Task: estimate the HSE06 result for Tc(Ti) in rutile (titanium(IV) oxide) (charge 0, spin 3/2, about D2h symmetry, nucleus: Ti with 6 O at 1.93 to 2.00 Å, 2.98 Å from the atom with the most spin, mean of 2 alike) (remark: hardly checked against measurements for such a metal).
Answer: isotropic HFCC of titanium-47 -2.43 MHz and dipolar hyperfine constant T for ⁴⁷Ti (A∥ = a_iso + 2T) -0.18 MHz

Q: What does HSE06 give for Ti(Hf) in zircon-type hafnium(IV) silicate (charge -2, spin 1, about Cs symmetry, nucleus: Ti with 8 O at 2.12 to 2.71 Å, part of the defect and with the most spin) (remark: transition-metal guests' couplings missed their lab check; much of the isotropic part may be the PAW potential's error; the orbital term is left out, and may be large)?
A: The isotropic HFCC of titanium-47 is 44.6 MHz.

Task: estimate the PBEsol on HSE06 geometries result for Si(Zr)–Ti(Zr) in monoclinic zirconium(IV) oxide (#14) (charge +1, spin 1/2, about C1 symmetry, nucleus: Ti with 6 O at 1.81 to 2.29 Å, part of the defect, 4.85 Å from the atom with the most spin) (remark: transition-metal guests' couplings missed their lab check; a lower, rearranged state exists).
Answer: isotropic HFCC of titanium-47 0.07 MHz and dipolar hyperfine constant T for ⁴⁷Ti (A∥ = a_iso + 2T) -0.08 MHz

Task: estimate the PBEsol on HSE06 geometries result for Si(Hf)–Ti(Hf) in ferroelectric orthorhombic hafnium(IV) oxide (charge +1, spin 1/2, about C1 symmetry, nucleus: Ti with 6 O at 1.84 to 2.24 Å, part of the defect, 5.13 Å from the atom with the most spin) (remark: transition-metal guests' couplings missed their lab check; a lower, rearranged state exists; the electron may be partly the host's own).
Answer: isotropic HFCC of titanium-47 0.04 MHz and dipolar hyperfine constant T for ⁴⁷Ti (A∥ = a_iso + 2T) -0.04 MHz

Q: What does r2SCAN on HSE06 geometries give for B(Mg)–Ti(Mg) in magnesium monoxide (#225) (charge +2, spin 1/2, about C1 symmetry, nucleus: Ti with 6 O at 1.97 to 2.15 Å, part of the defect and with the most spin) (remark: transition-metal guests' couplings missed their lab check; much of the isotropic part may be the PAW potential's error; the orbital term is left out, and may be large; in a test radical the isotropic part was over 25% off the all-electron value)?
A: The isotropic HFCC of titanium-47 is 27.2 MHz.